{"compound": "BeRb2Cs2As2", "space_group": "R-3m", "method": "GGA-PBEsol", "hole effective mass (harmonic mean over directions) [m_0]": 1.248, "polycrystalline shear modulus in the Voigt-Reuss-Hill approximation [GPa]": 5.90, "E_VRH [GPa]": 15.63, "stiffness matrix element C11 [GPa]": 24.56, "stiffness matrix element C12 [GPa]": 10.39, "stiffness matrix element C13 [GPa]": 7.31}
{"compound": "ZnMgCdSSe2", "space_group": "Cc", "system": "+1.5% uniaxial strain along [010], other dimensions held", "method": "DD-r2SCANH", "theoretical Eg^dir [eV]": 3.192}
{"compound": "CdMg3O4", "space_group": "C2/m", "method": "DFT-LDA", "CBM effective mass [m_0]": 0.28}
{"compound": "Ga3ZnHf2", "space_group": "R-3m", "method": "GGA-PBEsol", "remark": "without LO-TO splitting", "highest-frequency Γ mode without LO–TO splitting [1/cm]": 311}
{"compound": "CoV3Hf2", "space_group": "R-3m", "method": "MACE-MPA-0 (machine-learned potential)", "polycrystalline shear modulus in the Voigt-Reuss-Hill approximation [GPa]": 49.30, "E_VRH [GPa]": 133.6, "stiffness matrix element C11 [GPa]": 209.3, "stiffness matrix element C12 [GPa]": 118.5, "stiffness matrix element C13 [GPa]": 121.1, "stiffness matrix element C33 [GPa]": 251.7}
{"compound": "BiPtEr", "space_group": "F-43m", "system": "on the lattice of ErPtSb", "method": "HSE12", "remark": "doubtful: the run may have ended in a false, metastable or unconverged electronic or spin state", "mean density of states in a window of roughly ±0.2 eV centred on EF [states/eV per atom]": 1.903, "spin polarisation near the Fermi level [%]": -98.87, "largest local spin magnetic moment μ_spin [μB]": 2.964}
{"compound": "Cs4TeSe", "space_group": "P4/mmm", "method": "vdW-DF-cx", "remark": "doubtful", "hole effective mass (harmonic mean over directions) [m_0]": 1.931}
{"compound": "PdPt2", "space_group": "Fmmm", "method": "HSE", "theoretical band gap Eg [eV]": 0.00}
{"compound": "MgAgZn2", "space_group": "I4/mmm", "method": "r²SCAN", "resistivity ρ at 300 K [micro-ohm cm]": 7.3}
{"compound": "ZnTa2O6", "space_group": "P42/mnm", "method": "r²SCAN", "a [Å]": 4.739, "c [Å]": 9.189, "density [g/cm3]": 8.421, "average nearest-neighbour interatomic distance [Å]": 1.993, "shortest O–neighbor distance in the first coordination shell [Å]": 1.976, "d_max from O to its first coordination shell [Å]": 2.126}
{"compound": "Mn2Mo", "space_group": "I4/mmm", "method": "PET-OMat-S (machine-learned potential)", "softest optical mode frequency at q = 0 (negative if unstable) [1/cm]": 173.2}
{"compound": "PtNb4", "space_group": "C2/m", "method": "SG4", "mean density of states in a window of roughly ±0.4 eV centred on EF [states/eV per atom]": 0.841}
{"compound": "Zn2HgCdTe4", "space_group": "I-4", "method": "r²SCAN", "softest optical mode frequency at q = 0 (negative if unstable) [1/cm]": 33.49}
{"compound": "Al2GaInN3P", "space_group": "Pm", "method": "WC", "mean density of states in a window of roughly ±0.2 eV centred on EF [states/eV per atom]": 0.062}
{"compound": "Mo4Nb3Ta", "space_group": "Pmmm", "method": "r²SCAN", "ΔHf [eV/atom]": -0.15}
{"compound": "Be2RbF5", "space_group": "C2", "system": "+6.75% shear strain between [001] and [010]", "method": "r²SCAN", "theoretical Eg^dir [eV]": 8.208}
{"compound": "PdIrSc2", "space_group": "P4/mmm", "method": "MACE-MPA-0 (machine-learned potential)", "stiffness matrix element C44 [GPa]": 58.51, "VRH Poisson's ratio": 0.344, "longitudinal sound velocity vl (polycrystalline) [km/s]": 4.552, "transverse acoustic velocity vT in polycrystalline form [km/s]": 2.223, "θD^el [K]": 286.6}
{"compound": "Rh5IrV2", "space_group": "I4/mmm", "method": "DFT-LDA", "remark": "doubtful: it includes the strain energy of another functional's geometry", "excess enthalpy over a mechanical mixture of Pm-3m VIr3 and Pm-3m VRh3 [meV atom⁻¹]": -4.819}
{"compound": "Hg3CdS4", "space_group": "P-43m", "method": "HSE03", "remark": "doubtful: it includes the strain energy of another functional's geometry", "excess enthalpy over a mechanical mixture of F-43m CdS and F-43m HgS [meV atom⁻¹]": 0.482}
{"compound": "CaRhNiSi2", "space_group": "I-4m2", "system": "-1.2% uniaxial strain along [110]", "method": "HSEsol", "volume [A^3/atom]": 15.3}
{"compound": "alpha-HgS", "method": "HSE06+D3", "a [Å]": 4.280, "c [Å]": 9.618, "density [g/cm3]": 7.596, "average nearest-neighbour interatomic distance [Å]": 2.366, "shortest S–neighbor distance in the first coordination shell [Å]": 2.366, "d_max from S to its first coordination shell [Å]": 2.366, "observed": "a = 4.14, c = 9.49 Å (cinnabar), density 8.1 g/cm³ (trigonal, red, 293 K)"}
{"compound": "In2Se3", "space_group": "Cm", "method": "r2SCAN+D3(BJ)", "highest Gamma-point phonon wavenumber of the calculated cell [1/cm]": 216.2}
{"compound": "Mg2HgS2Se", "space_group": "R3m", "method": "r2SCAN+D3(BJ)-ATM", "CBM effective mass [m_0]": 0.16}
{"compound": "Al5P4As", "space_group": "I-4", "system": "at 1 GPa", "method": "r²SCAN", "a [Å]": 8.682, "c [Å]": 5.492, "density [g/cm3]": 2.677, "average nearest-neighbour interatomic distance [Å]": 2.369, "shortest As–neighbor distance in the first coordination shell [Å]": 2.434, "d_max from As to its first coordination shell [Å]": 2.434}
{"compound": "ZnHg2CdTe4", "space_group": "I-4", "method": "r2SCAN+D3(BJ)-ATM", "ΔHf [eV/atom]": -0.35}
{"compound": "Zn3MgO4", "space_group": "P-43m", "method": "HSE06+BSE", "index of refraction at 589 nm (excitons included)": 2.128}
{"compound": "Hf2CN", "space_group": "P63/mmc", "method": "HSE", "mean density of states in a window of roughly ±0.2 eV centred on EF [states/eV per atom]": 0.279}
{"compound": "RhCoMnHf", "space_group": "F-43m", "method": "r²SCAN", "ΔHf [eV/atom]": -0.57}
{"compound": "GaCu2Ti", "space_group": "Fm-3m", "method": "PBEsol+DMFT", "largest paramagnetic-state d-shell local moment at long times [μB]": 0.142, "largest equal-time local magnetic moment of any d shell [μB]": 1.657, "quasiparticle mass renormalization": 1.161}
{"compound": "Ga2In2PSb3", "space_group": "P3m1", "method": "PET-OMAD-S (machine-learned potential)", "volume [A^3/atom]": 29.3}
{"compound": "CaIr2SiSn", "space_group": "I4mm", "method": "HSE", "theoretical band gap Eg [eV]": 0.00}
{"compound": "ZnMg3O4", "space_group": "Cmmm", "system": "at 6 GPa", "method": "HSE", "theoretical band gap Eg [eV]": 5.56}